Compound & Symmetry & Case & Functional & Remark & Result \\
\hline
monoclinic Sn3HfO8 & P2/c, no. 13 & - & r²SCAN & - & bulk modulus 199 GPa \\
orthorhombic Pt6Ir2WNb3 & Pmm2, no. 25 & - & PBEsol & - & density 18.34 g/cm³; energy above competing phases 37 meV/atom; states at Fermi level 0.55 per eV per atom \\
Li4Mg24Zn8Hf3O40 & P1 & O vacancy & the study of a defect in DD-RSH-CAM (with r2SCAN's lattice and size correction) & - & anion vacancy's donor level below the conduction-band bottom, by DD-RSH-CAM 1.05 eV; defect's acceptor level by DD-RSH-CAM, above the valence-band top 5.65 eV; defect's deepest level by DD-RSH-CAM, from the nearer band edge 1.21 eV \\
monoclinic Hf3ScN5 & Cm, no. 8 & He_i & r²SCAN & in a cell of 18 atoms & binding energy of one added He atom -0.84 eV; volume that one added He atom takes up 0.8 Å³ \\
HfMoTe4 & Pmn21 & - & r2SCAN+D4 & - & formation energy -0.54 eV per atom \\
tetragonal Zn8Ir4Sr & I4/mmm, no. 139 & - & r²SCAN & - & bulk modulus 130 GPa \\
rhombohedral Bi2Sn8HgIr7Rh2 & R-3m, no. 166 & - & r²SCAN & - & formation energy -0.22 eV per atom \\
CsYTe4 & P4/nmm & - & r2SCAN+rVV10 & - & magnetic moment 0.00 μB per atom \\